Computed values

Crystal	Symmetry	System	Functional	Remark	Defect formation enthalpy ΔHf [eV]
CaPd3Bi intermetallic	Imma	neutral antisite Bi on the Ca sublattice (BiCa), 30-site supercell, all Δμ = 0 relative to the elemental phases	optB88-vdW	doubtful: it includes the strain energy of another functional's geometry	1.87
Sc2FeAg	P4/mmm	neutral Ag-on-Sc antisite, 32-atom cell, from the pure elements	PET-OMat-S (machine-learned potential)	-	1.09
Y2TiPt3Al4 intermetallic	P-4m2	neutral vacant Al site (VAl) (site 3 of 3), 30-site supercell, all Δμ = 0 relative to the elemental phases	r2SCAN+D3(BJ)-ATM	-	1.03
In6Se3S2	C2/m	neutral vacant In site (VIn) (next to 3 S), 33-site supercell, all Δμ = 0 relative to the elemental phases	MS0	doubtful: it includes the strain energy of another functional's geometry	0.27
MgZn7O8	C2	neutral O vacancy (site 2 of 4), 32-atom cell, from the pure elements	PBEsol	-	3.76
Sc5GeSe5	P-1	neutral Ge-on-Sc antisite (site 3 of 3), 33-atom cell, from the pure elements	r2SCAN	-	4.04
VRuCoNi	Pmmm	neutral Ni vacancy, 32-atom cell, from the pure elements	PBEsol	-	2.60
Mn6Ga5 intermetallic	P63/mmc	neutral vacant Ga site (VGa) (next to 2 Ga and 6 Mn), Ga-rich environment, 44 atoms per supercell	r2SCAN+rVV10	doubtful: it includes the strain energy of another functional's geometry	0.92